We ran PBEsol on zinc blende gallium(III) nitride (F-43m) and found that its highest zone-centre vibration of the computed cell is 668.2 cm⁻¹.
We ran WC on Ag7Si (silver silicide) (Fm-3m) and found that its volume is 16.5 Å³/atom.